AlHF$_{2}$/Ru(0001) / detailed balance with unit sticking on optB88-vdW//rev-vdW-DF2 (remark: the same calculation in rev-vdW-DF2 missed its lab check on binding energies) / log10 of the desorption rate constant in s⁻¹ (200 °C) -7.7 / log10 of the desorption rate constant in s⁻¹ (300 °C) -3.5 / log10 of the desorption rate constant in s⁻¹ (400 °C) -0.6
clean (110) facet of W, reaction Hacac → C5H7O2* + H* (by C-H scission; Hacac = acetylacetone (enol)), supercell area of 1.13 nm² / RPBE//r2SCAN+rVV10 (remark: not checked against measurements) / reaction energy (from the separated reactants to the adsorbed products, with the surface annealed) -1.22 eV